Simulation summary

Crystal, Symmetry, Theory, Result
CsPuF3, No. 12, r2SCAN, absolute local spin moment on Pu including SOC 4.53 μB
Ni12IrCu3, P4/mmm, r2SCAN, absolute local spin moment on Ir including SOC 0.73 μB; total spin mag. moment incl. SO coupling 8.50 μB per formula unit
Tl3PaV2S6, No. 12, r2SCAN, absolute local spin moment on V including SOC 2.25 μB
Hg3FeO2F6, No. 166, r²SCAN+U+rVV10, absolute local spin moment on Fe including SOC 4.05 μB; absolute local spin moment on O including SOC 0.27 μB; total spin mag. moment incl. SO coupling 5.41 μB per formula unit
Tl4CrBr6, P4/mnc, r²SCAN+U+rVV10, absolute local spin moment on Cr including SOC 3.57 μB
Cs2Ba2PuO6, No. 12, r²SCAN+U, absolute local spin moment on Pu including SOC 1.99 μB; total spin mag. moment incl. SO coupling 1.88 μB per formula unit
HfFe4Cu, No. 216, r2SCAN, absolute local spin moment on Hf including SOC 0.49 μB; absolute local spin moment on Fe including SOC 2.57 μB; total spin mag. moment incl. SO coupling 9.10 μB per formula unit
orthorhombic YbFeO3, -, r²SCAN+U, absolute local spin moment on Yb including SOC 0.85 μB; absolute local spin moment on Fe including SOC 3.92 μB